Calculated properties

Crystal	Symmetry	Method	Result
BaO10	No. 124	r²SCAN+rVV10	energy above hull 168 meV/atom; cohesive energy 3.27 eV/atom; density 2.97 g/cm³
Pt9Zr2Hf	No. 123	r2SCAN	unscreened plasma energy of free electrons 2.24 eV; least unscreened plasma energy over polarisations 2.17 eV; lowest plasmon 12.94 eV; sunlight absorbed by an opaque piece 44 %; daylight through a 10 nm film 14 %; width of hyperbolic range 0.00 eV
ZnVTi2N	No. 123	r2SCAN	quadrupole coupling size (V) 12.9 MHz; highest NQR line (V) 2.76 MHz; field gradient Vzz (Zn) -0.04 ×10²¹ V/m²; field gradient's asymmetry (Zn) 0.00; quadrupole coupling size (Zn) 0.130 MHz; highest NQR line (Zn) 0.039 MHz
Ga3RhNi2Ti3	No. 189	r2SCAN	states at the Fermi level 0.45 per eV per atom
InPd6Ba2P	No. 166	r2SCAN	shear modulus 22.0 GPa; Young's modulus 60.6 GPa; Poisson ratio 0.38; density 7.87 g/cm³; hydrostatic bulk modulus 82.1 GPa; universal anisotropy index 0.87
C14H13N3O7	No. 2	r²SCAN+rVV10	hole mass (at 11° from [011]) 4.8 m_e; hole mass (at 15° from [01−1]) 10 m_e; hole mass (at 10° from the normal to the bc plane) 16 m_e
K2NaBrF2	P4/mmm	r²SCAN shifted to the HSE06 gap	onset of direct absorption at 1 per μm 6.06 eV; calculated onset above band gap 0.07 eV; onset of direct absorption at 10 per μm 6.73 eV; direct absorption at 589 nm 0.00 per μm; efficiency of an ideal solar cell 0.5 μm thick by direct absorption 0.0 %
PdGd2Si3	No. 191	r2SCAN	field gradient Vzz (Pd) 7.82 ×10²¹ V/m²; field gradient's asymmetry (Pd) 0.00; quadrupole coupling size (Pd) 125 MHz; highest NQR line (Pd) 37.4 MHz; field gradient Vzz (Si) 1.59 ×10²¹ V/m²; field gradient's asymmetry (Si) 0.58